DFT results

NiZnAs in P4/nmm | SevenNet-l3i5 (machine-learned potential) | Voigt–Reuss–Hill shear modulus: 17.83 GPa | Young's modulus E in the Hill approximation: 50.37 GPa | elastic stiffness constant C11: 127.2 GPa | elastic stiffness constant C12: 68.68 GPa | elastic stiffness constant C13: 76.35 GPa | elastic stiffness constant C33: 182.2 GPa
In2Al3Sb5 in R-3m | MACE-MPA-0 (machine-learned potential) | Voigt–Reuss–Hill shear modulus: 20.03 GPa | Young's modulus E in the Hill approximation: 52.56 GPa | elastic stiffness constant C11: 73.89 GPa | elastic stiffness constant C12: 28.13 GPa | elastic stiffness constant C13: 38.58 GPa | elastic stiffness constant C33: 60.89 GPa